crystal	space group	system	theory	remark	electron affinity [eV]
MnCaF$_{6}$(1 0 0) surface	C2/m	d$_{slab}$ = 3.9 Å	optPBE-vdW	-	5.80
SnMnSe$_{4}$	C2/m	sheet, 1-layer	HSE06	doubtful	5.44
VOF	Pnma	(001) surface, 10.3 Å film	HSE06	-	4.25
CsGaCl3	P-1	(010) surface, 13.3 Å film	HISS+SOC	-	1.36
CaAg2S2	P-3m1	(10-11) surface, 9.5 Å film	r²SCAN	-	3.39
CdCo2F6	P-31m	(10-11) surface, 13.2 Å film	BLYP	-	4.97
RbSnCl3	Amm2	(010) surface, 19.0 Å film	HSE06	doubtful: the cells may differ in a second way, such as a distortion that only some of them made, so their differences needn't come from the stated change	2.82
Ga$_{2}$NP	-	(110) film, about 9 Å thick, orientation given in the ordered crystal's axes, with arsenic in place of the outermost phosphorus	r2SCAN-L	-	3.81